DFT-r2SCAN predicts that the indium–tin complex (InHf–SnHf) in monoclinic HfO<sub>2</sub> has a (-/3-) charge transition level above the VBM of 3.96 eV.
r2SCAN+rVV10 with HSE06 band edges predicts that nickel at the cadmium position (NiCd) in HgCd<sub>2</sub>Se<sub>2</sub>S (#36) has a (+/0) charge transition level above the VBM of 0.27 eV and a (+/0) charge transition level below the CBM of 0.93 eV.
DFT-HSE06 gives a niobium vacancy (VNb) in zeta-Nb<sub>2</sub>O<sub>5</sub> (remark: further charges may be stable) a (3+/2+) charge transition level above the VBM of 0.90 eV, a (3+/2+) charge transition level below the CBM of 3.20 eV, a (2+/0) charge transition level above the VBM of 1.51 eV, a (2+/0) charge transition level below the CBM of 2.59 eV, a (0/-) charge transition level above the VBM of 1.68 eV and a (0/-) charge transition level below the CBM of 2.42 eV.
DFT-HSE06 predicts that fluorine at the oxygen position (FO) in Sn<sub>2</sub>(SO<sub>4</sub>)<sub>3</sub> (#2) (Wyckoff 2i, at 0.32 0.39 0.86 in direct coordinates) has a (+/-) charge transition level above the VBM of 2.42 eV and a (+/-) charge transition level below the CBM of 2.20 eV.